Formula & Space group & experiment & Method & Result \\
\hline
chloraluminite (AlCl3·6H2O) & - & refractive index = 1.56 (chloraluminite, at 589 nm, in the basal plane), refractive index = 1.507 (at 589 nm, along c, 298 K) & r2SCAN+rVV10 shifted to the HSE06 gap & n(E ⊥ c) at 589 nm 1.59; index of refraction along c at a wavelength of 589 nm 1.53 \\
K$_{3}$AgZr$_{2}$Se$_{6}$ & #12 & - & r2SCAN+rVV10 shifted to the HSE06 gap & refractive index along c* at a wavelength of 589 nm 2.67; RI at 589 nm (along a) 3.68; b-axis refractive index at 589 nm 3.76 \\